Calculated properties

[r²SCAN] Y2AuAl in Fm-3m: formation energy = -0.63 eV per atom
[r²SCAN] NbNiSi2 in Pnma: formation energy = -0.32 eV per atom